First-principles data

When CoCu7 in P-6m2 is calculated with DFT (r2SCAN), the volume is 12.5 Å³ per atom.
When TaAu$_5$ in P$\bar{6}$2m, #189 is calculated with BEEF-vdW, the volume is 18.1 Å³ per atom.
We ran AM05 on TaAu$_3$ in Pmmn, #59 and found that its theoretical band gap is 0.00 eV.
When Mg$_2$HfIn in P4/mmm, #123 is calculated with DFT (PBEsol), the volume is 20.6 Å³ per atom.